| crystal | space group | theory | Debye temperature derived from elastic moduli [K] |
|---|---|---|---|
| HfZrN | P3m1 | DFT-PBEsol | 335.9 |